At the ωB97X-D3(BJ) level, the gas-phase formation of TaHF₄ and GeH₃F from TaF₅ and GeH₄ via ligand exchange shows a Ta–F bond distance (reacting bond, first reactant) of 1.85 Å, a Ta–F Mayer bond order in the first reactant (reacting bond) of 1.07, a Ta Hirshfeld charge (first reactant) of 1.04 e, a bond distance d(Ge–H) (reactant 2, reacting bond) of 1.53 Å, a MBO(Ge–H) for the reacting bond in the second reactant of 0.96 and a Hirshfeld charge on Ge in the second reactant of 0.24 e. At the ωB97X-D3(BJ) level, the prereaction complex for the ligand exchange Ta(CH₃)F₄(g) + Al(CH₃)₃(g) → Ta(CH₃)₂F₃(g) + Al(CH₃)₂F(g) (S = 0) shows a scissile Ta–F bond distance of 1.95 Å, a MBO of the Ta–F bond that breaks in the reaction of 0.74, a scissile Al–C bond distance of 1.98 Å, a MBO of the Al–C bond that breaks in the reaction of 1.02, a separation of the tantalum and carbon atoms between which the reaction forms a bond of 3.74 Å and a bond order (Mayer) of the Ta–C bond formed on going from reactants to products of 0.04.